First-principles data

| Crystal | Symmetry | Case | Theory | Volume per atom [Å3/atom] |
|---|---|---|---|---|
| Mg5Ag | R32 | - | LAK | 21 |
| Ti2AlSi | P4/mmm | - | DFT-HSE06 | 15 |
| LiCa2NTe | P4/mmm | - | DFT-PBEsol | 20 |
| InAlS3 | R3c | -4.5% uniaxial deformation along [0001] | DFT-PBEsol | 19 |